[HSE06 hybrid DFT] oxygen vacancy (V_O) close to the interface between amorphous SiO2 and amorphous InGaZnO4, at a depth of 1.6 Å in amorphous SiO2 from interface 1, with 2 Si and 1 Zn nearest neighbors (remark: one site in one model; one charge is only metastable; this method missed its lab check): trap energy ET − EV for the +2/0 transition, with respect to the a-InGaZnO4 valence band = 3.17 eV, CTL (+2/0) depth below the a-InGaZnO4 CBM = -0.55 eV, trap energy ET − EV for the +2/0 transition, with respect to the a-SiO2 valence band = 3.65 eV, CTL (+2/0) depth below the a-SiO2 CBM = 3.82 eV
[TASK] O vacancy with added H near the amorphous Al2O3/amorphous InGaZnO4 interface, 5.1 Å from interface 2 on the amorphous Al2O3 side (remark: one site in one model; one charge is only metastable; the passivant doesn't stay bonded at the defect; the same calculation in HSE06 missed its lab check): trap energy ET − EV for the +2/+1 transition, with respect to the a-InGaZnO4 valence band = -0.26 eV